DFT results

We ran rev-vdW-DF2 on r²SCAN+rVV10 geometries on one Re atom on free-standing pristine monolayer 1T-PtS2 (remark: not checked against measurements; assumes that the spin changes freely; at its deepest site the atom has taken the place of one Pt, which it pushed off) and found that its energy barrier for passing through the monolayer from its lowest-energy site is 1.61 eV. When one Nb atom on free-standing graphene with a divacancy whose 4 rim atoms are replaced by N and O in turn is calculated with r²SCAN+rVV10 (remark: not checked against measurements; leaving the opening costs more), the energy barrier for passing through the monolayer from its lowest-energy site is 2.88 eV. When one Se atom on free-standing monolayer h-BN with a four-atom hole (one N and its three neighbours) is calculated with HSE06-D3(BJ) on r²SCAN+rVV10 geometries (remark: r2SCAN+rVV10 missed the one such barrier measured; bonds of the sheet break open; the top is no saddle, but the path's highest minimum; only between two bound sites, not for getting free; leaving the opening costs more; partly strain, at r2SCAN+rVV10's lattice constant; this method shows no barrier at that structure), the permeation barrier from the most stable adsorption site is -0.01 eV. We ran rev-vdW-DF2 on r²SCAN+rVV10 geometries on single Re atom on free-standing ML 1H-WSe$_2$ with a pair of nearest-neighbour vacant Se columns (remark: not checked against measurements; leaving the opening costs more; at its deepest site the atom has taken the place of one W, which it pushed off) and found that its energy barrier for passing through the monolayer from its lowest-energy site is 0.76 eV.